Simulation summary

At the r2SCAN+rVV10 level, a free-standing (001) film of 6 cation layers cut from tetragonal (P42/nmc) HfO2 (indexed on a 3.6 × 3.6 × 5.2 Å cell, at -1.5% biaxial strain, bare) (remark: not checked against measurements) shows a distance between cation planes 1 and 2, counting inward from the surface (average of top and bottom faces) of 2.647 Å, a distance between cation planes 2 and 3, counting inward from the surface (average of top and bottom faces) of 2.622 Å and a distance between cation planes 3 and 4, counting inward from the surface (average of top and bottom faces) of 2.615 Å.
At the r2SCAN+rVV10 level, a freestanding ZrO2 membrane with (101) faces and 8 cation layers, derived from the tetragonal P42/nmc polymorph (Miller indices referred to a 3.6 × 3.6 × 5.2 Å cell, 4 H2O adsorbed per 45 Å² surface cell on each side) (remark: not checked against measurements) shows a distance between cation planes 1 and 2, counting inward from the surface (average of top and bottom faces) of 2.992 Å, a distance between cation planes 2 and 3, counting inward from the surface (average of top and bottom faces) of 2.970 Å, a distance between cation planes 3 and 4, counting inward from the surface (average of top and bottom faces) of 2.965 Å and a distance between cation planes 4 and 5, counting inward from the surface (average of top and bottom faces) of 2.965 Å.
At the r2SCAN+rVV10 level, a freestanding Hf0.5Zr0.5O2 membrane with (111) faces and 2 cation layers, derived from the polar oIII polymorph (Pca2_1) (c-axis polarization, plane-by-plane Hf/Zr alternation, 1 extra F⁻ on the + surface and as many F in place of O on the − surface per 45 Å² cell) (remark: not checked against measurements) shows a d_1,2 (cation layers numbered from the P+ surface) of 2.945 Å.